Computed values

When an O atom (bonded to 3 Ga; 2.99 Å from the defect) at an O vacancy holding one H (charge -1; as H on metal; the missing O was bonded to 3 Ga; nearest metals Ga at 1.5 Å, Ga at 1.5 Å, Ga at 1.8 Å, Ga at 3.3 Å and Ga at 3.5 Å) in amorphous oxide of Ga and Zn in the atomic ratio 5:1 is calculated with LAK on r2SCAN geometries (remark: such values missed their lab check; a learned potential made the glass; metals trap two of the electrons), the ¹⁷O quadrupolar coupling constant C_Q is 3.28 MHz. We ran DD-r2SCAN on a complex of Ga incorporated on the In sublattice and Mo incorporated on the In sublattice in bixbyite In2O3 (most stable geometry for each charge state) (remark: the supercell may bias an open shell's anisotropy; not checked against measurements) and found that its lowest principal elastic dipole moment at charge +2 and EF = Ev (positive sign: defect expands the lattice) is -13.7 eV, its intermediate principal value of the elastic dipole tensor (positive = expansive) for charge state +2, Fermi level at the VBM is -12.5 eV and its P1 in the +2 charge state for EF = Ev (elastic dipole principal values ordered P1 ≥ P2 ≥ P3, positive for dilatation of the crystal) is -9.4 eV. When the reaction OH(surface) + 1/2 Cl2(g) → Cl(surface) + 1/2 O2(g) + 1/2 H2(g) on hydroxylated monoclinic ZrO2(001) with a bridging OH coverage of 7.5 per nm², in which 3.7 OH per nm² have been replaced by Cl (simulation cell with a 1.07 nm² cross-section parallel to the surface) is calculated with rev-vdW-DF2//r2SCAN+rVV10 (remark: not checked against measurements), the integral reaction energy at this coverage, averaged from zero coverage is 1.55 eV. We ran rev-vdW-DF2//r2SCAN+rVV10 on originally adsorbate-free Si(100) with buckled dimer rows in p(2×2) order, with 10.2 N nm⁻² added by adsorption (simulation cell with a 1.18 nm² cross-section parallel to the surface) (remark: a rebuilt layer, which a real surface needn't reach; r2SCAN+rVV10 missed its lab check on level shifts) and found that its ΔE_vac vs. the unmodified surface (referenced to the potential deep in the slab) is 0.11 eV. We ran LAK on r2SCAN geometries on Zn2SnO4 (P4122) with a 1.56% Cl fraction on the O sublattice (7.7×10²⁰ cm⁻³) (periodic array of neutral dopants, site beside 3 Zn and 1 Sn, at the undoped r2SCAN lattice, no spin-orbit coupling) (remark: the same calculation in HSE06 missed its lab check) and found that its optical effective mass along the c axis (undoped host, rigid bands, same electron concentration) is 0.403 m_e and its Drude effective mass transverse to the c axis of the dopant-free host with the same number of electrons in rigid bands is 0.398 m_e. We ran ωB97X-D3(BJ) on the gas-phase reaction Pt(CH3O)2F4 + CH3OH → Pt(CH3O)3F3 + HF and found that its Pt–O internuclear separation for the new bond in the first-listed product is 1.94 Å, its Mayer bond order (MBO) of the newly formed Pt–O bond in the first product is 0.80, its first product's Hirshfeld charge on platinum is 0.80 e, its r(H–F) for the bond formed in the second product is 0.93 Å and its Mayer bond order of the new H-F bond in the second product is 0.97. We ran DFT-r2SCAN on the Cu-N pair (Cu on Ru's site and interstitial N) in Ru (space group P6_3/mmc, no. 194) (96-site supercell, pair separation 4.46 Å, 1 common host neighbor, N coordinated by 6 Ru) and found that its shortest nitrogen-ruthenium distance is 1.96 Å. When a Zn atom (bonded to 4 O; 3.71 Å from the defect) at an O vacancy (charge 0; the missing O was bonded to 4 In; nearest metals In at 1.7 Å, In at 2.0 Å, In at 2.5 Å, In at 2.9 Å and Zn at 3.7 Å) in amorphous In-Ga-Zn oxide (In:Ga:Zn = 10:1:1) is calculated with DFT-r2SCAN (remark: not checked against measurements; a learned potential made the glass; with the core hole its sign may differ), the Zn 1s XPS binding energy shift (initial-state approximation) referenced to the mean of all Zn sites in the defect-free film is 0.01 eV and the initial-state chemical shift of the Zn 1s XPS binding energy from the same atom's defect-free value is 0.00 eV. We ran r2SCAN+rVV10 on the reaction Si-O + H2 → Si-H + H-O of one molecule with one Si-O bond in Zn2SiO4 (amorphous) (for cleavage of one typical Si–O bond of length 1.61 Å, Si center bound to 4 O, departing O bound to 1 Si and 2 Zn, angles at O of 118° and 148° to the bond) (remark: a learned potential made the glass) and found that its ΔE_ZPE (free gas + empty glass → pre-reactive complex) is 0.10 eV. We ran r2SCAN+rVV10 with HSE06 band edges on Sr incorporated on the In sublattice in InSb (chemical potentials referenced to the elemental phases) (remark: an unsure finite-size correction; not checked against measurements) and found that its defect formation energy E^f for a mid-gap Fermi level is 0.14 eV and its preferred defect charge q with the electron chemical potential at mid-gap is -1 e. We ran RPBE on r2SCAN geometries on the recoil ejection of F from the surface of Mo(110), with half a layer of O in threefold hollows (2×1), then modified (added F: 7.2 per nm²) (PKA: F with 3 F–Mo bonds to the surface, depth from topmost atom: 0.02 Å, direction: outward normal, cell: 1.12 nm², temperature: 0 K) (remark: the same calculation in r2SCAN missed its lab check on differences between elements' cohesive energies) and found that its frozen-geometry removal energy E_rem of neutral F is 4.32 eV. We ran r2SCAN-D4//ωB97X-D3(BJ) on the gas-phase protolysis GeCl4 + CH3CH2OH → GeCl3OCH2CH3 + HCl (remark: the same calculation in ωB97M-V missed its lab check on activation energies) and found that its 298 K activation enthalpy for the singlet channel measured from the separated-reactant asymptote is 49.0 kJ mol⁻¹. When the W(110)/wz-AlN(0001)/W(110) heterostructure under short-circuit conditions (8 cation planes thick, bcc W strained to fit the film, abrupt single-domain model, polarized from bottom to top, with one N vacancy in the layer of cation plane 5 from the bottom, one per 42 Å², neutral cell, planes counted from the interface that the polarization points away from) is calculated with r2SCAN+rVV10 (remark: not checked against measurements), the Bader charge averaged over the cations in cation plane 7 is 2.39 e and the Bader charge averaged over the cations in cation plane 8 is 2.16 e. When Ti on Ru's site at the top of the slip by [001] on (110) in AlRu (space group Pm-3m, no. 221) is calculated with RPBE on r2SCAN geometries (remark: not checked against measurements; the reference site may not be converged; the straight path's top, though a path that relaxes sideways is lower), the segregation energy at the site closest to the fault plane (negative = bound) is -0.165 eV and the segregation energy E_seg on the site near the fault with the lowest r2SCAN energy, which this method does not place lowest, negative when bound is -0.103 eV. We ran rev-vdW-DF2 on an ordered monolayer of the carboxylic acid C13H10O2 (R-COOH → RCOO* + H*, R = biphenyl-4-yl, H* on a surface anion) on bare wurtzite ZnO(10-10) (3.98 molecules per nm², 2 per cell) (remark: this kind of calculation missed its lab check; such changes were mostly too negative) and found that its work function change upon coating (vacuum level shift, no band bending) is -1.28 eV. When an In dangling-bond defect (two In–As back bonds, one In–O) in the interfacial region of Al2O3 on In-terminated InAs(001) (0.7 Å into the InAs from interface 2, the lower cation-terminated (001) face of InAs against Al2O3, total charge 0, reaction: In• + H2O → In-OH + H) is calculated with DFT-HSE06 (remark: one path at one site in one model; the released atom ends up bonded, not free; an end point may not be fully relaxed; not checked against measurements), the energy at the top of the minimum-energy path relative to the unreacted neutral dangling bond and isolated H2O is 2.01 eV. When CoH(PF3)4* → Co(PF3)4* + H* on Si-terminated CoSi2(111) with 16.1 Si/nm² preadsorbed (1.49 nm² of surface per periodic cell) is calculated with harmonic transition-state theory on rev-vdW-DF2 (remark: this method missed its lab check on clean surfaces' barriers; no saddle, and the path may rise further; may be too fast, as any rise to the separated fragments isn't counted), the log10(k1/s⁻¹), forward step, T = 200 °C is 11.1, the log10(k1/s⁻¹), forward step, T = 300 °C is 11.5, the log10(k1/s⁻¹), forward step, T = 400 °C is 11.7 and the log10 of the probability of reaction per surface impingement from the gas at 300 °C is -1.9. When Al on B's site next to O on N's site in h-BN (space group P63/mmc) (at the measured lattice, charge -1) is calculated with DFT-r2SCAN, the q_Bader(N) averaged over 2 atoms 1.9 Å from the defect center is -2.24 e, the q_Bader(B) averaged over 2 atoms 2.1 Å from the defect center is 2.25 e, the q_Bader(B) averaged over 2 atoms 2.6 Å from the defect center is 2.22 e, the q_Bader(N) averaged over 2 atoms 2.6 Å from the defect center is -2.22 e, the Bader partial charge q on one boron atom lying 2.8 Å from the defect center is 1.06 e and the q_Bader(B) averaged over 2 atoms 3.0 Å from the defect center is 2.22 e. We ran DFT-HSE06 on Pt incorporated on the Bi sublattice in BiSbTe3 (space group P2/m, no. 10) (atomically ordered alloy) (remark: a further charge may be stable; this method missed its lab check) and found that its max. stable charge state q is 1 e and its minimum stable charge q_min is -1 e. We ran optB88-vdW//rev-vdW-DF2 on AlH(CH3)2* → Al(CH3)2* + H* on I-precovered, Al-terminated Al3Ti(110) (6.4 I/nm²) (1.4 nm² of surface per periodic cell) (remark: the same calculation in rev-vdW-DF2 missed its lab check on clean surfaces' barriers; the surface itself rearranges; the layer rearranges into a lower form than its reference; an adsorbed state may be short-lived; the layer has a lower arrangement that the search missed; the barrier may be far too high, as the path may not begin at the reactant's lowest pose; counts from the reactant's rearranged layer; the top may be too high, as its layer is in a higher form than the reactant's) and found that its reaction barrier measured from the adsorbed reactant is 0.44 eV. We ran DFT-HSE06 on Co incorporated on the Ti sublattice in anatase (O2Ti) (charge 0, spin 1/2, about C2v symmetry, nucleus: Ti with 6 O at 1.92 to 2.00 Å, 3.03 Å from the atom with the most spin, mean of 2 alike) (remark: hardly checked against measurements for such a metal; a lower, rearranged state exists) and found that its ⁴⁷Ti principal hyperfine coupling constant (smallest in magnitude) is -2.43 MHz, its principal value of A(⁴⁷Ti) with the second-largest magnitude is -2.66 MHz, its largest-magnitude principal value of the ⁴⁷Ti hyperfine tensor is -3.59 MHz and its a_iso^core(⁴⁷Ti) is 0.01 MHz. We ran ωB97M-V/SMD//B3LYP-D4 on the aqueous cleavage of the Si-Si bond of SiH(SiH3)2-SiH3 (a cluster model of silicon) by HF (1 further explicit water, etchant at 1 mol/L, associative path) (remark: this method missed its lab check) and found that its gas-phase ΔEel part of the activation Gibbs energy at 25 °C is 202.9 kJ mol⁻¹, its solvation contribution to the Gibbs free energy of activation (implicit solvent, 25 °C) is -94.0 kJ mol⁻¹, its zero-point correction to the Gibbs free energy barrier at 25 °C is 6.8 kJ mol⁻¹, its thermal enthalpy contribution to ΔG‡ at 25 °C is 0.0 kJ mol⁻¹ and its activation entropy term −TΔS‡ at 25 °C is 43.8 kJ mol⁻¹. When Si incorporated on the P sublattice in InP (charge 0, spin 1/2, about Cs symmetry, nucleus: P with 4 In at 2.56 to 2.59 Å, 4.14 Å from the atom with the most spin, mean of 2 alike) is calculated with DFT-HSE06 (remark: sensitive to the k-mesh; the isotropic part lacks core polarization), the smallest-magnitude principal value of the ³¹P hyperfine tensor is 2.22 MHz, the intermediate-magnitude principal value of the ³¹P hyperfine tensor is 2.86 MHz and the largest-magnitude principal value of the ³¹P hyperfine tensor is 68.4 MHz. When the reaction O-AlMe(OiPr)* + H2O → O-AlMe(OH)* + iPrOH (co-reactant's ligand exchange; following O-H* + AlMe2(OiPr) → O-AlMe(OiPr)* + CH4; the grafted Al is bonded to one O and one OH of the surface) on low-cristobalite SiO2(101) carrying 4.9 single (Q³) SiOH groups per 100 Å² (calculated in a cell of 1.63 square nanometers) is calculated with r2SCAN+rVV10 (remark: includes a rearrangement of the surface), the zero-point correction to the adsorption energy of the unreacted molecule is 0.11 eV. We ran G0W0@ωB97X-D3(BJ)//ωB97X-D3(BJ) on gaseous Al(allyl)Me2 (name: (allyl)dimethylaluminium) (remark: not checked against measurements) and found that its ionization energy of occupied level 2, counted from the highest, degenerate levels grouped is 10.0 eV, its ionization energy of occupied level 3, counted from the highest, degenerate levels grouped is 10.9 eV, its ionization energy of occupied level 4, counted from the highest, degenerate levels grouped is 12.8 eV, its ionization energy of occupied level 5, counted from the highest, degenerate levels grouped is 13.4 eV, its ionization energy of occupied level 6, counted from the highest, degenerate levels grouped is 13.8 eV and its ionization energy of occupied level 7, counted from the highest, degenerate levels grouped is 14.9 eV. We ran r2SCAN on HSE06 geometries on a complex of F incorporated on the O sublattice and Ti incorporated on the Hf sublattice in polar orthorhombic HfO2 (space group Pca2_1, no. 29) (charge +2, spin 1/2, on the O site with 3 Hf at a mean 2.10 Å, about C1 symmetry, nucleus: O with 1 Ti at 2.10 Å, 2 Hf at 2.16 to 2.33 Å and 1 O at 2.23 Å, with the most spin) (remark: the electron may be partly the host's own) and found that its eQV_zz/h at the ¹⁷O nucleus is -7.65 MHz and its N↑ − N↓ in the atom's Voronoi cell is 0.551 electrons. We ran r2SCAN + one-dimensional multiphonon theory with HSE06 coupling on a complex of O incorporated on the N sublattice and a vacancy on the Ga sublattice in GaN (spin-polarized, total moment 2 μB at charge state 0 and 1 μB at charge state -1) (remark: the spin is unsure; from an extrapolated curve; other routes probably dominate; such values missed their lab check badly, and real capture can be far faster) and found that its direct non-radiative multiphonon capture cross-section for electrons at 300 K, defect initially in charge state 0 is 7.7e-24 cm². We ran rev-vdW-DF2 on AlH(CH3)2 on the Al-terminated (110) surface of Al3Ta precovered with 17.2 F/nm² (1.4 nm² of surface per periodic cell) (remark: this method missed its lab check on clean surfaces; the surface itself rearranges; an adsorbed state may be short-lived; it may split as it lands; the layer has a lower arrangement that the search missed; may include a further rebuilding of the surface; the layer is metastable; it binds differently on the clean surface) and found that its adsorption energy difference from the bare surface (positive if weaker) is 1.36 eV. We ran DFT-PBEsol on randomly placed Si atoms on Ca sites in CaSi (space group Cmcm, no. 63) (c = 6.2/100 per lattice site, or 12% relative to Ca sites only) (remark: many defects may have changed form on relaxing) and found that its smallest nearest-neighbour separation between calcium atoms is 3.38 Å, its closest Ca···Si contact is 2.83 Å and its smallest nearest-neighbour separation between silicon atoms is 2.32 Å. When Sc on Al's site in α-Al2O3 (space group R-3c) (in its lowest form at each charge) is calculated with DFT-r2SCAN (remark: the supercell may bias an open shell's anisotropy; not checked against measurements), the dE_f/dε_∥ ((001) biaxial strain, tension positive, charge state -1, EF = E_VBM) is -432 meV/%, the rate of change of the formation energy with uniaxial-stress tensile strain along [100], q = -1, Fermi energy at the valence band edge, lowest value over orientations is -152 meV/% and the upper limit over orientations of the formation energy vs. tensile strain slope, uniaxial stress along [100], charge -1, Fermi energy at the valence band edge is -152 meV/%. When the aqueous cleavage of the Si-O bond of Si-OH at a corner of the cage Si4O6, whose other corners bear H (a cluster model of SiO2) by HF2⁻ (3 additional explicit water molecules, 1 M etchant, associative mechanism) is calculated with ωB97M-V/SMD//B3LYP-D4 (remark: this method missed its lab check), the Gibbs free energy of the first transition state (Si-F bond formation) relative to the separated reactants at 25 °C is 29.0 kJ mol⁻¹, the ΔG(isolated reactants → TS2) at 25 °C (Si-F formation and 3 H transfers in TS2) is 25.8 kJ mol⁻¹, the relative Gibbs energy of the adduct INT2 (25 °C, separated reactants as zero) is -29.0 kJ mol⁻¹ and the G_rel of the 3rd TS (Si-O bond-breaking step, T = 25 °C, zero at isolated reactants) is 0.1 kJ mol⁻¹. We ran r2SCAN+rVV10//rev-vdW-DF2 on the reaction C6H6* → cyclo[CCHCHCHCHCH]* + H* on Mo/Si-terminated tetragonal MoSi2(110) (remark: not checked against measurements) and found that its energy of reaction with all species adsorbed separately is 0.13 eV.